Calculated properties

compound & symmetry & case & method & remark & result \\
\hline
Al2GaInP2Sb2 & #3 & +2.4% biaxial strain in the (001) plane & HSE06 hybrid DFT & - & calculated band gap 0.8 eV \\
Mo3WN2 & Pmm2 & +1% uniaxial strain along [001] & PET-OMat-S (machine-learned potential) & - & volume 12 Å³/atom \\
Ga2B4As3Sb3 & #156 & +2% biaxial strain in the (0001) plane, other dimensions held & r2SCAN meta-GGA & without LO-TO splitting & highest zone-center phonon 647 cm-1 \\
ScSbO4 & P21/c & - & r2SCAN meta-GGA & - & hole mass (harmonic mean over directions) 1.849 m_e; shear modulus (Hill average) 103.6 GPa; Young's modulus (Hill average) 264.5 GPa; Poisson's ratio (Hill average) 0.277; longitudinal speed of sound in a polycrystal 7.897 km/s \\